Calculated properties

1. chrome carbide in Pnma, at p = 1.5 GPa: r2SCAN longest distance from Cr to its first shell of neighbours 2.103 Å, change in volume -0.453 %
2. Y5N3O3 in Pmm2: PBEsol formation energy -2.30 eV per atom
3. SnSSe in P6_3mc, +2% equibiaxial strain in (0001): r2SCAN calculated smallest direct gap 1.362 eV
4. AlB2-type zirconium diboride, [1-100] axis strained uniaxially by -3%: HSE06 density of states within about 0.2 eV of the Fermi level 0.078 states/eV per atom, energy relative to the unstrained cell 17.76 meV/atom, uniaxial stress, positive in tension -18.95 GPa
5. PdPtSi4 in R-3m: PET-OMat-S (machine-learned potential) formation energy -0.31 eV per atom
6. TiHfCa2O6 in I4/m, at p = 1.5 GPa: GW (G0W0@r2SCAN) calculated smallest direct gap 4.941 eV
7. normal spinel magnesium aluminum oxide, -0.5% equibiaxial strain in (110): r2SCANh calculated band gap 7.13 eV
8. C4H5N2O3P in P21/c, at 3 GPa: r2SCAN+D3(BJ) electron effective mass 2.13 electron masses